DFT results

## cubic PbCo2Fe in Fm-3m
SCAN results
magnetic moment: 1.50 μB per atom

## Hf2Cu2PbSiAs2 in P-4m2, on the lattice of Hf2Cu2GeSiAs2
PET-OMat-S (machine-learned potential) results
bulk modulus: 162 GPa

## rhombohedral UTlF6 in R-3
LDA+U results
remark: doubtful
bulk modulus: 28 GPa

## triclinic C7H7ClO4 in P-1, P = 0.5 GPa
r²SCAN+D3(BJ) results
remark: without LO-TO splitting
highest zone-center phonon: 3609 cm⁻¹

## Cr3Re4 in I4/mmm
r²SCAN+rVV10 results
density of states within about 0.2 eV of the Fermi level: 0.948 states/eV per atom

## monoclinic Sb2AsTe in C2/m, ordering with P2/m symmetry, 50% of pairs unlike
RPA@r²SCAN results
remark: doubtful: it includes the strain energy of another functional's geometry
energy relative to the R-3m order: 1.424 meV/atom

## tetragonal TaFeLaBaO6 in I-4, under uniaxial strain of -0.8% in the [100] direction
r2SCAN results
spin polarisation near the Fermi level: -100 %

## trigonal Nb5ZrC4 in P3m1
HSE06 results
lowest optical phonon at the zone centre (negative if imaginary): -72.14 cm⁻¹

## cubic FeMn2As in F-43m, under uniaxial strain of -1% in the [111] direction
r2SCAN results
remark: doubtful
magnetic moment: 0.75 μB per atom

## hexagonal ordered Hf0.5Zr0.5 in P-6m2, +3% equibiaxial strain in (0001)
PBEsol results
density of states within about 0.2 eV of the Fermi level: 0.942 states/eV per atom
mean Fermi velocity: 3.097 10⁵ m/s
energy relative to the unstrained cell: 21.05 meV/atom
mean in-plane stress, positive in tension: 5.007 GPa

## hexagonal ordered PbSe0.8Te0.2 in P63/mmc
r2SCAN results
electron effective mass: 0.23 electron masses

## rhombohedral Ga4CdSb4S in R3m, under uniaxial strain of +2.4% in the [11-20] direction
HSE06 results
calculated smallest direct gap: 0.627 eV
energy relative to the unstrained cell: 4.047 meV/atom
uniaxial stress, positive in tension: 1.989 GPa